Computed values

Calculations on the (10-1) surface of BiSb3S6 (space group P21/m) (ending in Sb over S and S) with r²SCAN+rVV10 yield a direction-averaged surface stress (tensile positive) of 0.5 N/m.
With r2SCAN, we obtain for the (100) facet of monoclinic hafnium sulfide (HfS2) (space group #11) (2 S termination above Hf) a direction-averaged surface stress (tensile positive) of 1.6 N/m.